Compound	Space group	Theory	Calculated band gap [eV]
KCsTeCl6	F-43m, no. 216	revPBE+D3	2.64